## Cs2In2As2O in C2/m
HSE06 results
formation energy per atom: -0.82 eV/atom

## ZrIBr2 in Amm2, neutral Br vacancy (site 3 of 3), 32-atom simulation cell
rVV10 results
electronic density of states near the Fermi level (within about 0.4 eV): 0.697 states/eV per atom

## TlNbOBr4 in C2, atomically thin sheet, 1L
HSEsol results
electron affinity χ: 5.30 eV

## Pt4Au5 in I4/mmm, (110) surface, 12.1 Å film
r2SCAN results
E_vac − EF: 5.62 eV

## AlGaTe5 in I-4
LDA results
bulk elastic modulus: 27 GPa

## Cd2HgZn3S6 in P3m1, neutral Hg-on-Zn antisite (site 2 of 3), 36-atom cell
HSE06 results
computed maximum bandgap in the neighbourhood of the Fermi energy: 1.764 eV
computed gap between the highest occupied and lowest unoccupied levels: 1.764 eV

## ordered Mg1.5Zn4.5Al in Immm
MACE-MPA-0 (machine-learned potential) results
Voigt–Reuss–Hill shear modulus: 12.34 GPa
polycrystalline Young's modulus (Hill): 34.52 GPa
Poisson's ratio (Hill): 0.398
polycrystalline longitudinal elastic wave velocity vl: 3.824 km/s
transverse wave speed cT in a polycrystalline solid: 1.572 km/s
Debye temperature (elastic): 206.1 K

## TiN3Cl3 in P-1, I dopant on a Cl site (site 2 of 3), sublattice concentration 1/12
vdW-DF3-opt1 results
ΔE_sub: 0.97 eV

## Ca2RhAl in R3m, (11-20) slab, 6.3 Å thick layer
PBEsol results
remark: doubtful
electronic density of states near the Fermi level (within about 0.2 eV): 0.802 states/eV per atom

## Ca3Ga2O6 in I4/mmm, N dopant on an O site (2-fold site), N doping level: 16.7%
r2SCAN results
a-axis length: 3.778 angstrom
cell length c: 19.19 angstrom
⟨dNN⟩ at the dopant site: 1.910 angstrom
lattice volume change on a per-atom basis: 1.872 %

## LaHf2Ir2 in I4/mmm
WC results
electronic density of states near the Fermi level (within about 0.4 eV): 0.803 states/eV per atom

## tetragonal YSF, (100) slab, 14.9 Å thick layer
r2SCAN results
γ_surf: 0.90 J/m^2